DFT results

PbSnO3 (I4/mcm), +1.5% biaxial strain in the (001) plane by HSE06 → a 5.792 Å, c-axis lattice parameter 8.158 Å, volumetric mass density 9.074 g/cm3, average nearest-neighbor distance 2.177 Å, smallest first-neighbour distance of lead 2.647 Å, d<sub>max</sub> from Pb to its first coordination shell 2.896 Å [measured: unstrained PbSnO3 (phase not stated): density = 8.1 g/cm³]
Cs<sub>2</sub>Rh<sub>2</sub>NiS<sub>4</sub> (Cmme, orthorhombic), -0.8% biaxial strain parallel to (001) by HSE06 → a 9.880 Å, lattice constant b 15.09 Å, c-axis lattice parameter 6.150 Å, volumetric mass density 4.771 g/cm3, average nearest-neighbor distance 2.497 Å, smallest first-neighbour distance of cesium 3.366 Å
BaMgZn<sub>2</sub> (R3m, rhombohedral), uniaxial strain ε = -2% along [0001] by r2SCAN → a 4.516 Å, c-axis lattice parameter 18.41 Å, volumetric mass density 4.481 g/cm3, average nearest-neighbor distance 2.862 Å, smallest first-neighbour distance of zinc 2.609 Å, d<sub>max</sub> from Zn to its first coordination shell 2.792 Å
Sr<sub>2</sub>ScTaO<sub>6</sub> (P4/mmm, tetragonal), uniaxial strain ε = +1.5% along [001] by r2SCAN → a 4.035 Å, c-axis lattice parameter 8.297 Å, volumetric mass density 6.112 g/cm3, average nearest-neighbor distance 2.140 Å, smallest first-neighbour distance of tantalum 1.959 Å, d<sub>max</sub> from Ta to its first coordination shell 2.017 Å
scheelite-type HfGeO<sub>4</sub> by r2SCAN → a 4.847 Å, c-axis lattice parameter 10.48 Å, volumetric mass density 8.503 g/cm3, average nearest-neighbor distance 1.833 Å, smallest first-neighbour distance of germanium 1.775 Å, d<sub>max</sub> from Ge to its first coordination shell 1.775 Å [measured: a = 4.85, c = 10.5 Å (scheelite)]
NbCo<sub>2</sub>Al<sub>3</sub> (P4/mmm, tetragonal) by r2SCAN → a 2.836 Å, c-axis lattice parameter 9.680 Å, volumetric mass density 6.220 g/cm3, average nearest-neighbor distance 2.508 Å
MgAu<sub>5</sub>Ag<sub>2</sub> (I4/mmm, tetragonal) by r2SCAN → a 4.074 Å, c-axis lattice parameter 16.70 Å, volumetric mass density 14.68 g/cm3, average nearest-neighbor distance 2.881 Å, smallest first-neighbour distance of silver 2.881 Å, d<sub>max</sub> from Ag to its first coordination shell 2.959 Å
Sn<sub>3</sub>Ge<sub>3</sub>Cl<sub>16</sub> (P1, triclinic) by r²SCAN+rVV10 → a 6.332 Å, lattice constant b 6.952 Å, c-axis lattice parameter 13.18 Å, volumetric mass density 3.312 g/cm3, average nearest-neighbor distance 2.356 Å, smallest first-neighbour distance of germanium 2.189 Å
Ba<sub>2</sub>Bi<sub>2</sub>O<sub>5</sub> (Ima2, orthorhombic), -3% biaxial strain parallel to (001) by HSE06 → a 15.53 Å, lattice constant b 6.383 Å, c-axis lattice parameter 6.920 Å, volumetric mass density 7.482 g/cm3, average nearest-neighbor distance 2.182 Å, smallest first-neighbour distance of bismuth 2.035 Å
Ca<sub>2</sub>Au<sub>2</sub>Ga<sub>3</sub>Al (Cm, monoclinic) by r2SCAN → a 10.33 Å, lattice constant b 4.464 Å, c-axis lattice parameter 6.806 Å, volumetric mass density 7.518 g/cm3, average nearest-neighbor distance 2.730 Å, angle β between the conventional lattice vectors a and c 90.42 degrees
BaSrCuAsO (Pm, monoclinic), Pm-type order, 57% pairs of dissimilar atoms by HSE06 → a 6.834 Å, lattice constant b 4.129 Å, c-axis lattice parameter 8.561 Å, volumetric mass density 5.485 g/cm3, average nearest-neighbor distance 2.346 Å
CH<sub>4</sub>N<sub>2</sub>Se (P2<sub>1</sub>2<sub>1</sub>2, orthorhombic) by HSE06+D3 (remark: doubtful: two programs disagree under rVV10) → a 4.265 Å
MnFePt4Ga2 (P4/mmm) by PBEsol → a 3.929 Å, c-axis lattice parameter 7.301 Å, volumetric mass density 15.18 g/cm3, average nearest-neighbor distance 2.680 Å
Pt9AuSn2 (P4/mmm), +1% biaxial strain in the (001) plane by r2SCAN → a 4.042 Å, c-axis lattice parameter 11.91 Å, volumetric mass density 18.69 g/cm3, average nearest-neighbor distance 2.802 Å, smallest first-neighbour distance of tin 2.779 Å, d<sub>max</sub> from Sn to its first coordination shell 2.880 Å
Ga<sub>4</sub>NPAs<sub>2</sub> (P3m1, trigonal) by r2SCAN → a 3.778 Å, c-axis lattice parameter 12.41 Å, volumetric mass density 5.125 g/cm3, average nearest-neighbor distance 2.241 Å
Na2Li2MgZnTe4 (Cm), +2.4% uniaxial strain along [010] by HSE06 → a 17.11 Å, lattice constant b 4.643 Å, c-axis lattice parameter 7.806 Å, volumetric mass density 3.967 g/cm3, average nearest-neighbor distance 2.803 Å, smallest first-neighbour distance of sodium 3.112 Å